PET-OMat-S (machine-learned potential) gives Sr2PtZn (R3m) a Voigt–Reuss–Hill shear modulus of 15.48 GPa, a VRH Young's modulus of 40.37 GPa, a C11 of 62.55 GPa, a C12 of 32.58 GPa, a C13 of 14.05 GPa and a C33 of 64.49 GPa.